First-principles data

Al6C3N2 in R-3m, S substituting for C (6-fold site), 1 in 12
functional: HSE06
calculated E_LUMO − E_HOMO: 0.092 eV
largest on-site spin moment: 0.000 μ_B

NbRh2Pt in P4/mmm, neutral Pt vacancy, 32-atom cell, from the pure elements
functional: HSE06
remark: doubtful: it includes the strain energy of another functional's geometry
E_form: 3.30 eV

MnCoB2 in Pmc21
functional: PBEsol+DMFT
max. long-lived d moment (PM state): 1.082 μ_B
maximum instantaneous local moment of a d shell: 2.174 μ_B

In₅GaNP₄As in R3, No. 146
functional: r²SCAN+D3(BJ)-ATM
volume per atom: 23.0 A^3/atom

strontium arsenide Sr₃As₂ in Immm, No. 71, (100)-oriented surface, thickness t = 9.1 Å
functional: PBEsol
work function φ: 2.92 eV

scandium titanium tantalum oxide ScTiTaO₆ in P4₂nm, No. 102, (100)-oriented surface, thickness t = 7.1 Å
functional: GAM
ionization potential (IP): 7.67 eV

intermetallic TiCo₄Au in F4̄3m, No. 216, Cu_Au, 1 out of 4
functional: PET-OMat-S (machine-learned potential)
ΔE_sub: 0.35 eV

iridium palladium silicide IrPdSi₂ in Pmc2₁, No. 26, (010)-oriented surface, thickness t = 12.1 Å
functional: r²SCAN+SOC
remark: doubtful
work function φ: 4.32 eV

intermetallic ScAu₂Zn in Fm3̄m, No. 225, (110)-oriented surface, thickness t = 6.9 Å
functional: PBEsol
work function φ: 4.01 eV

Cs2MgBr4 in I4/mmm
functional: PBEsol
second-order elastic constant C44: 3.87 GPa
largest normal-mode wavenumber at the simulation cell's Brillouin-zone center: 226.3 cm⁻¹
Poisson's ratio (Hill): 0.309
polycrystalline longitudinal sound velocity: 2.601 km s⁻¹
polycrystalline transverse sound velocity: 1.366 km s⁻¹
elastic-constant Debye temperature T_D: 138.1 K

Zr2CuGe4 in Cmcm, (001) surface, 7.5 Å film
functional: r2SCAN
work function φ: 4.26 eV

intermetallic MoPtNi₆ in Fmmm, No. 69
functional: PBEsol
density of states within about 0.4 eV of the Fermi energy: 1.219 states/eV per atom

strontium tantalum oxide SrTa₃O₆ in R3m, No. 160, K_Sr, 1 out of 5
functional: r2SCAN
density of states within about 0.4 eV of the Fermi energy: 0.382 states/eV per atom

intermetallic Co₃Pd in P6₃/mmc, No. 194, (101̄0)-oriented surface, thickness t = 8.9 Å
functional: MACE-MPA-0 (machine-learned potential)
surface energy γ: 1.78 J/m2

tantalum molybdenum rhenium sulfide TaMoReS₆ in Cm, No. 8, isolated sheet, 1-layer-thick film
functional: HSE06+D3
nearest-neighbor distance averaged over all atoms: 2.384 Å
geometric thickness (center to center of the outermost atoms): 3.152 Å
cell length a: 3.163 Å
unit-cell parameter b: 16.42 Å

manganese sulfide MnS₂, Fe_Mn in a sheet, 14.3% Fe substitution
functional: HSEsol
remark: doubtful: the moment doesn't fit the electron count, so bands are partly filled on this k-mesh
calculated largest energy gap near the Fermi level: 0.686 eV
calculated E_LUMO − E_HOMO: 0.000 eV
net magnetic moment of the simulation cell (spin only): 19 μ_B
largest on-site spin moment: 3.414 μ_B

intermetallic Fe₃Al in P6₃/mmc, No. 194, (101̄0)-oriented surface, thickness t = 8.8 Å
functional: LDA
work function φ: 4.52 eV

intermetallic Zr₄NbGa₃ in I4/mcm, No. 140, Ta_Zr, 6.25% Ta substitution
functional: r2SCAN
cell length a: 10.74 Å
cell length c: 5.285 Å
avg. dopant–NN distance (15 neighbors): 3.141 Å
per-atom volume change ΔV/V_0: -0.953 %

intermetallic BaMgPb in P4/nmm, No. 129
functional: PBEsol
density of states within about 0.4 eV of the Fermi energy: 0.297 states/eV per atom
shear modulus (VRH average): 19.72 GPa
E_Hill: 48.81 GPa
second-order elastic constant C11: 62.81 GPa
second-order elastic constant C12: 12.89 GPa
second-order elastic constant C13: 20.07 GPa

Ag4Al3 in I4mm, Pb substituting for Al (site 1 of 3), 1 in 15
functional: r2SCAN
remark: doubtful
ΔE_sub: 1.05 eV

FeIr2Rh in I-4m2, (100) surface, 7.5 Å film
functional: PBEsol
work function φ: 5.15 eV

intermetallic Cr₅Al in P4/mmm, No. 123, (101)-oriented surface, thickness t = 10.9 Å
functional: BLYP
remark: doubtful: it includes the strain energy of another functional's geometry
surface energy γ: 2.93 J/m2

MnAu6Ag2 in C2/m
functional: LDA
magnetic moment: 0.48 μB/atom

Ga₈TeSe₅S₂ in P1, No. 1, Br_S (site 1 of 2), 1 out of 4
functional: rVV10
calculated largest energy gap near the Fermi level: 0.218 eV
calculated E_LUMO − E_HOMO: 0.000 eV

titanium sulfide TiS₃ in P2₁/m, No. 11, Ir_S (site 2 of 3), 1 out of 24
functional: r²SCAN+D3(BJ)
net magnetic moment of the simulation cell (spin only): 1 μ_B
largest on-site spin moment: 0.563 μ_B

zirconium titanium nitride ZrTi₇N₈ in Cmmm, No. 65, neutral Vac_N (site 2 of 3), 32 atoms per supercell, pure elements as reference
functional: AM05
remark: doubtful: it includes the strain energy of another functional's geometry
E_form: 3.27 eV

Mg₄PbP₂As₂ in P4/mmm, No. 123, neutral Vac_Pb, 36-atom supercell
functional: r²SCAN+rVV10
density of states within about 0.4 eV of the Fermi energy: 0.512 states/eV per atom

V5RhSi2 in P-4m2, Cu substituting for Rh, 1 in 4
functional: PBEsol
density of states within about 0.4 eV of the Fermi energy: 0.739 states/eV per atom

calcium nickel copper silicide Ca₂Ni₃CuSi₂ in P3m1, No. 156, neutral Nᵢ, 32 atoms per supercell, pure elements as reference
functional: r²SCAN+rVV10
remark: doubtful
E_form: -0.20 eV

InGeGaTe₃ in P3m1, No. 156, (112̄0)-oriented surface, thickness t = 6.3 Å
functional: WC
E_vac − E_CBM: 4.26 eV

intermetallic Ta₅Mo in P4/mmm, No. 123, (110)-oriented surface, thickness t = 4.6 Å
functional: r2SCAN
nearest-neighbor distance averaged over all atoms: 2.653 Å
distance between the top and bottom atomic planes of the slab: 2.276 Å
shortest nearest-neighbor distance: 2.608 Å

intermetallic Nb₈MoRh₇ in I4mm, No. 107, dopant pair: middle
functional: PET-OMat-S (machine-learned potential)
remark: doubtful: this method may have relaxed the cell to another structure than the given one
binding energy E_b of the defect pair (negative for attraction): -0.281 eV